{"compound": "second transition state in the aqueous cleavage of the Si-N bond of Si(NH2)3-NHSi(OH)3 (a cluster model of silicon nitride) by water", "system": "3 further explicit waters, in pure water, associative path; at this point: H transfer", "method": "B3LYP-D4/C-PCM", "length of the Si–N bond to the leaving group [Å]": 1.927, "magnitude of the imaginary frequency ν‡ [cm⁻¹]": 950}
{"compound": "Si(NH2)2(OH)-NHSiH3(aq)", "system": "reactant, before attack at the bond written as a dash", "method": "B3LYP-D4/C-PCM", "length of the Si–N bond to the leaving group [Å]": 1.723}